Simulation summary

We ran PBEsol, harmonic on Bi₂OsZr₆ [P6̄2m, No. 189] (element: Os) and found that its root-mean-square displacement of Os along one axis at 298 K by PBEsol is 0.121 Å.